chlorinated monoclinic HfO2(-111), with 2.3 terminal Cl and 6.9 bridging Cl per nm², methoxo(methyl)bis(methylcyclopentadienyl)hafnium adsorbed, 1.31 nm² cell / transition-state theory on ωB97M-V//r²SCAN+rVV10 (remark: not checked against measurements; includes the strain of a crowded layer) / Arrhenius activation energy of molecular desorption (250 °C) 0.78 eV / log10 of the rate constant of molecular desorption in s⁻¹ (150 °C) 9.4 / log10 of the rate constant of molecular desorption in s⁻¹ (250 °C) 11.2 / log10 of the rate constant of molecular desorption in s⁻¹ (350 °C) 12.4